Simulation summary

Compound; Space group; Theory; Remark; E_f [eV/atom]
AlGa3N2AsP; Cm; DFT-PBE; -; -0.3
ordered EuCd0.4Zn0.6; P4/mmm, No. 123; PBE+U; -; -0.3
S6Sr2WZn; Fm-3m, No. 225; DFT-PBE; -; -0.9
Al5NiRh2; Pmm2, No. 25; DFT-PBEsol; -; -0.6
IMgN3Zr2; P4/mmm, No. 123; BLYP; -; -1.4
AlGaIn4P6; P3m1, No. 156; DFT-PBEsol; -; -0.3
Ge2SbScSe5; P3m1, No. 156; DFT-r2SCAN; doubtful: it includes the strain energy of another functional's geometry; -0.7
AsCl2KSn; P-6m2, No. 187; DFT (LDA); doubtful: it includes the strain energy of another functional's geometry; -0.9